intermetallic MgZrIrIn [F$\bar{4}$3m]
functional: PBEsol
remark: doubtful
static ε$_r$: 36.9

BeCd$_3$Te$_3$S [Cm]
functional: PBEsol
remark: doubtful
static ε$_r$: 11.4